CH<sub>2</sub>NH/Al<sub>3</sub>Sc(111) with mixed Al/Sc termination
functional: detailed balance with unit sticking on rev-vdW-DF2
remark: this method missed its lab check on binding energies
log10 of the rate constant for desorption in s⁻¹ at 200 °C: -4.3
log10 of the rate constant for desorption in s⁻¹ at 300 °C: -0.5
log10 of the rate constant for desorption in s⁻¹ at 400 °C: 2.1

a-InGaZnO<sub>4</sub> cooled at a rate of 270 × 10¹² K/s, Ga atom (bonded to 4 O; 3.24 Å from the defect) at an O vacancy holding two H (charge +2; as one H on metal and a hydroxyl; the missing O was bonded to 2 In and 2 Ga; nearest metals Ga at 1.8 Å, In at 2.0 Å, Ga at 2.4 Å, In at 2.6 Å and In at 3.7 Å)
functional: r²SCAN
remark: not checked against measurements; a learned potential made the glass; without the cell's charged background, about 0.2 eV higher per unit of positive charge; with the core hole its sign may differ
ΔE<sub>B</sub>(Ga 1s, initial state) with respect to the pristine-film Ga average: -0.28 eV
Ga 1s binding energy shift without final-state effects, relative to the same atom in the absence of the defect: 0.13 eV

TiO<sub>2</sub> (anatase, 8 f.u.) with La on 1 of the Ti sites and F on 1 of the O sites, lowest arrangement found, stress-free, space group Cm, the ideal anatase cell's axes a ≤ b
functional: PBEsol on r²SCAN+rVV10 geometries
remark: not checked against measurements; functionals give different space groups
mean Born effective charge Z*<sub>aa</sub> of Ti: 5.91 e
average Born effective charge of Ti along the b axis: 6.39 e
average c-axis Born charge of titanium: 5.54 e
mean Born effective charge Z*<sub>aa</sub> of La: 3.62 e
average Born effective charge of La along the b axis: 4.57 e
average c-axis Born charge of lanthanum: 4.87 e

polar orthorhombic (Pca21) Hf0.5Zr0.5O2 with Dy on 18.8% of the cation sites and compensating vacancies on 4.69% of the O sites, stress-free, one quasi-random Hf13Zr13Dy6O61 cell
functional: r²SCAN+rVV10
remark: the polar phase is strongly distorted; a more distorted form of the stress-free polar phase is lower
ECN(Dy): 6.7
mean bond length around Dy: 2.293 Å
ECN(Hf): 6.5
mean bond length around Hf: 2.124 Å
ECN(Zr): 6.3
mean bond length around Zr: 2.137 Å

amorphous Ga-Zn oxide (Ga:Zn = 1:1), O atom (bonded to 1 Ga and 2 Zn; 3.23 Å from the defect) at interstitial H (charge +1; as a hydroxyl; nearest metals Ga at 2.3 Å, Zn at 2.3 Å, Ga at 2.4 Å, Ga at 2.6 Å and Zn at 2.8 Å)
functional: r²SCAN
remark: such values missed their lab check; a learned potential made the glass
C_Q (e²qQ/h) of ¹⁷O: 5.18 MHz
asymmetry η<sub>Q</sub> of the quadrupole coupling tensor: 0.57

gas-phase reaction Ti(NMe2)3(OiPr) → Ti(NMe2)3 + OiPr
functional: ωB97M(2)//PBE0-D3(BJ)
remark: not checked against measurements
bond dissociation energy at 298 K (as an enthalpy): 457.9 kJ mol⁻¹

gaseous GaMe(hfac), name: (hexafluoroacetylacetonato)(methyl)gallium
functional: PBE0-D3(BJ)//ωB97X-D3(BJ)
remark: not checked against measurements; a ground state's spin is unsure
electron affinity (adiabatic): 1.63 eV
vertical detachment energy of the anion: 2.55 eV

perovskite-type CaHfO<sub>3</sub>, (110) film at 0% biaxial strain, space group P-1, pseudocubic axes a ≤ b
functional: GGA-PBEsol
remark: the same calculation in PBEsol on the r2SCAN+rVV10 structure missed its lab check
aa component of the electronic dielectric tensor: 4.39
ε^∞_bb: 4.46
optical-frequency dielectric constant for E ∥ c: 4.46